Na$_2$PuZr$_2$Te$_6$ in C2/m | r2SCAN+rVV10 | Fermi-level DOS including spin-orbit effects: 0.47 per eV per atom
Y$_3$Zr$_3$IrTe$_2$ in P$\bar{6}$2m | DFT (r2SCAN) | Fermi-level DOS including spin-orbit effects: 0.81 per eV per atom